Relaxed structures from a DFT study of C2 adsorbed on Rh(100)

They can include metastable forms and reference structures, such as a clean host or a free molecule. Learned potentials proposed many of the starting structures, and made any amorphous part.

A slab (C2Rh80), relaxed in rev-vdW-DF2 with the first 48 atoms held:
82
Lattice="10.7803 0 0 0 10.7803 0 0 0 22.5" pbc="T T F"
Rh 0 0 6
Rh 2.695 0 6
Rh 5.39 0 6
Rh 8.085 0 6
Rh 0 2.695 6
Rh 2.695 2.695 6
Rh 5.39 2.695 6
Rh 8.085 2.695 6
Rh 0 5.39 6
Rh 2.695 5.39 6
Rh 5.39 5.39 6
Rh 8.085 5.39 6
Rh 0 8.085 6
Rh 2.695 8.085 6
Rh 5.39 8.085 6
Rh 8.085 8.085 6
Rh 1.347 1.347 7.906
Rh 4.043 1.347 7.906
Rh 6.738 1.347 7.906
Rh 9.433 1.347 7.906
Rh 1.347 4.043 7.906
Rh 4.043 4.043 7.906
Rh 6.738 4.043 7.906
Rh 9.433 4.043 7.906
Rh 1.347 6.738 7.906
Rh 4.043 6.738 7.906
Rh 6.738 6.738 7.906
Rh 9.433 6.738 7.906
Rh 1.347 9.433 7.906
Rh 4.043 9.433 7.906
Rh 6.738 9.433 7.906
Rh 9.433 9.433 7.906
Rh 0 0 9.811
Rh 2.695 0 9.811
Rh 5.39 0 9.811
Rh 8.085 0 9.811
Rh 0 2.695 9.811
Rh 2.695 2.695 9.811
Rh 5.39 2.695 9.811
Rh 8.085 2.695 9.811
Rh 0 5.39 9.811
Rh 2.695 5.39 9.811
Rh 5.39 5.39 9.811
Rh 8.085 5.39 9.811
Rh 0 8.085 9.811
Rh 2.695 8.085 9.811
Rh 5.39 8.085 9.811
Rh 8.085 8.085 9.811
Rh 1.343 1.348 11.727
Rh 4.043 1.347 11.72
Rh 6.742 1.347 11.728
Rh 9.433 1.347 11.741
Rh 1.353 4.035 11.71
Rh 4.042 4.038 11.72
Rh 6.732 4.035 11.709
Rh 1.357 6.738 11.731
Rh 4.043 6.738 11.728
Rh 6.729 6.737 11.73
Rh 1.354 9.441 11.71
Rh 4.043 9.437 11.72
Rh 6.732 9.44 11.71
Rh 9.432 4.056 11.757
Rh 9.433 6.738 11.756
Rh 9.433 9.42 11.757
Rh 2.697 0.003 13.55
Rh 5.389 0.003 13.549
Rh 2.696 2.693 13.55
Rh 5.389 2.692 13.549
Rh 2.71 5.374 13.544
Rh 5.373 5.373 13.544
Rh 2.712 8.102 13.544
Rh 5.375 8.102 13.544
Rh 0.012 0.007 13.552
Rh 8.074 0.006 13.553
Rh 0.012 2.689 13.552
Rh 8.073 2.688 13.553
Rh 0.065 5.346 13.69
Rh 8.013 5.34 13.691
Rh 0.072 8.136 13.691
Rh 8.02 8.13 13.689
C 8.747 6.731 14.824
C 10.119 6.744 14.824

A slab (C2Rh80), relaxed in rev-vdW-DF2 with the first 48 atoms held:
82
Lattice="10.7803 0 0 0 10.7803 0 0 0 22.5" pbc="T T F"
Rh 0 0 6
Rh 2.695 0 6
Rh 5.39 0 6
Rh 8.085 0 6
Rh 0 2.695 6
Rh 2.695 2.695 6
Rh 5.39 2.695 6
Rh 8.085 2.695 6
Rh 0 5.39 6
Rh 2.695 5.39 6
Rh 5.39 5.39 6
Rh 8.085 5.39 6
Rh 0 8.085 6
Rh 2.695 8.085 6
Rh 5.39 8.085 6
Rh 8.085 8.085 6
Rh 1.347 1.347 7.906
Rh 4.043 1.347 7.906
Rh 6.738 1.347 7.906
Rh 9.433 1.347 7.906
Rh 1.347 4.043 7.906
Rh 4.043 4.043 7.906
Rh 6.738 4.043 7.906
Rh 9.433 4.043 7.906
Rh 1.347 6.738 7.906
Rh 4.043 6.738 7.906
Rh 6.738 6.738 7.906
Rh 9.433 6.738 7.906
Rh 1.347 9.433 7.906
Rh 4.043 9.433 7.906
Rh 6.738 9.433 7.906
Rh 9.433 9.433 7.906
Rh 0 0 9.811
Rh 2.695 0 9.811
Rh 5.39 0 9.811
Rh 8.085 0 9.811
Rh 0 2.695 9.811
Rh 2.695 2.695 9.811
Rh 5.39 2.695 9.811
Rh 8.085 2.695 9.811
Rh 0 5.39 9.811
Rh 2.695 5.39 9.811
Rh 5.39 5.39 9.811
Rh 8.085 5.39 9.811
Rh 0 8.085 9.811
Rh 2.695 8.085 9.811
Rh 5.39 8.085 9.811
Rh 8.085 8.085 9.811
Rh 1.367 1.344 11.723
Rh 9.448 1.333 11.702
Rh 6.755 1.351 11.742
Rh 1.347 4.043 11.726
Rh 6.738 4.043 11.727
Rh 9.429 4.025 11.742
Rh 4.046 4.059 11.742
Rh 1.328 6.741 11.723
Rh 6.721 6.734 11.742
Rh 4.028 6.753 11.701
Rh 1.348 9.433 11.719
Rh 6.738 9.433 11.726
Rh 9.436 9.413 11.723
Rh 4.039 9.453 11.723
Rh 4.07 1.375 11.752
Rh 9.406 6.71 11.752
Rh 0.057 2.677 13.545
Rh 2.638 5.407 13.545
Rh 2.681 8.099 13.548
Rh 5.373 8.142 13.545
Rh 8.103 10.723 13.545
Rh 0.015 10.766 13.548
Rh 2.703 0.008 13.55
Rh 5.396 0.018 13.551
Rh 2.714 2.701 13.551
Rh 10.762 5.384 13.551
Rh 8.079 8.066 13.551
Rh 10.772 8.077 13.55
Rh 8.274 2.506 13.704
Rh 5.455 2.76 13.671
Rh 8.021 5.326 13.67
Rh 5.2 5.58 13.704
C 7.208 3.569 14.822
C 6.267 4.513 14.819

A slab (C2Rh80), relaxed in rev-vdW-DF2 with the first 48 atoms held:
82
Lattice="10.7803 0 0 0 10.7803 0 0 0 22.5" pbc="T T F"
Rh 0 0 6
Rh 2.695 0 6
Rh 5.39 0 6
Rh 8.085 0 6
Rh 0 2.695 6
Rh 2.695 2.695 6
Rh 5.39 2.695 6
Rh 8.085 2.695 6
Rh 0 5.39 6
Rh 2.695 5.39 6
Rh 5.39 5.39 6
Rh 8.085 5.39 6
Rh 0 8.085 6
Rh 2.695 8.085 6
Rh 5.39 8.085 6
Rh 8.085 8.085 6
Rh 1.347 1.347 7.906
Rh 4.043 1.347 7.906
Rh 6.738 1.347 7.906
Rh 9.433 1.347 7.906
Rh 1.347 4.043 7.906
Rh 4.043 4.043 7.906
Rh 6.738 4.043 7.906
Rh 9.433 4.043 7.906
Rh 1.347 6.738 7.906
Rh 4.043 6.738 7.906
Rh 6.738 6.738 7.906
Rh 9.433 6.738 7.906
Rh 1.347 9.433 7.906
Rh 4.043 9.433 7.906
Rh 6.738 9.433 7.906
Rh 9.433 9.433 7.906
Rh 0 0 9.811
Rh 2.695 0 9.811
Rh 5.39 0 9.811
Rh 8.085 0 9.811
Rh 0 2.695 9.811
Rh 2.695 2.695 9.811
Rh 5.39 2.695 9.811
Rh 8.085 2.695 9.811
Rh 0 5.39 9.811
Rh 2.695 5.39 9.811
Rh 5.39 5.39 9.811
Rh 8.085 5.39 9.811
Rh 0 8.085 9.811
Rh 2.695 8.085 9.811
Rh 5.39 8.085 9.811
Rh 8.085 8.085 9.811
Rh 1.347 1.348 11.741
Rh 1.348 4.038 11.728
Rh 4.035 4.048 11.71
Rh 9.441 4.049 11.709
Rh 6.738 4.052 11.73
Rh 1.347 6.738 11.72
Rh 4.038 6.737 11.72
Rh 6.738 6.738 11.728
Rh 9.437 6.738 11.72
Rh 1.347 9.437 11.727
Rh 4.035 9.427 11.709
Rh 6.737 9.424 11.73
Rh 9.44 9.427 11.71
Rh 4.056 1.347 11.757
Rh 6.738 1.348 11.755
Rh 9.419 1.347 11.756
Rh 0.003 5.392 13.549
Rh 2.692 5.391 13.549
Rh 5.373 5.405 13.544
Rh 8.102 5.407 13.544
Rh 0.003 8.084 13.549
Rh 2.692 8.084 13.549
Rh 5.373 8.069 13.544
Rh 8.102 8.07 13.544
Rh 0.007 2.707 13.552
Rh 2.689 2.707 13.552
Rh 0.006 10.769 13.552
Rh 2.688 10.768 13.552
Rh 5.344 2.762 13.69
Rh 8.134 2.765 13.691
Rh 5.341 10.71 13.691
Rh 8.131 10.714 13.69
C 6.734 0.659 14.826
C 6.741 2.032 14.824
